## Rb3BiF6 (Fm-3m)
PBE results
ρ$_{calc}$: 3.97 g cm⁻³
E$_{compound}$ − E$_{competing}$ phases: 27 meV atom⁻¹
E$_{coh}$: 3.77 eV atom⁻¹

## Rb$_{2}$Fe$_{4}$O$_{7}$ (#162)
r²SCAN+U fit to orders, Monte Carlo results
Néel temperature from energy mapping: 715 K

## calcite-type AlBO3 (R-3c)
r2SCAN results
clamped-ion permittivity ε$_{∞}$ computed with the r2SCAN functional: 3.03

## Li11Co7Mn2O20 (P-1)
r²SCAN+U results
ρ$_{calc}$: 4.74 g cm⁻³
E$_{compound}$ − E$_{competing}$ phases: 22 meV atom⁻¹

## K$_{3}$FeTe$_{2}$O$_{9}$ (#166)
r2SCAN results
maximum magnetic moment on an individual atom: 3.81 μB
μ_0M_s: 0.00 T
energy by which FM order is favored over the best competing order: -69 meV per magnetic atom

## SrPdBi (Pnma)
PBE results
ρ$_{calc}$: 8.23 g cm⁻³
E$_{compound}$ − E$_{competing}$ phases: -57 meV atom⁻¹
E$_{coh}$: 3.37 eV atom⁻¹
electronic DOS g(E$_{F}$): 0.61 per eV per atom

## NaLi$_{4}$BaSb$_{3}$ (#123)
r²SCAN+rVV10 results
magnetic moment per atom: 0.00 μB per atom

## AlRuO4 (I41md)
HSE06 results
theoretical band-gap energy: 1.46 eV

## K2NbVS4 (Pmma)
r²SCAN+rVV10 results
maximum magnetic moment on an individual atom: 1.38 μB
μ_0M_s: 0.00 T
energy by which FM order is favored over the best competing order: -139 meV per magnetic atom

## CsTlHfO$_{3}$ (#63), gap: HSE06, wavelength: 589, thickness: 500
r²SCAN with independent particles and HSE06's gap, at long wavelengths results
long-wavelength refractive index (IPA): 1.93
Δn(ω→0) in the IPA: 0.016

## TiBeBC (#164)
r²SCAN+rVV10 results
ρ$_{calc}$: 4.00 g cm⁻³
E$_{compound}$ − E$_{competing}$ phases: 50 meV atom⁻¹
E$_{coh}$: 6.44 eV atom⁻¹
electronic DOS g(E$_{F}$): 0.24 per eV per atom

## NaBeH3 (P212121)
r2SCAN results
theoretical lowest direct bandgap: 5.85 eV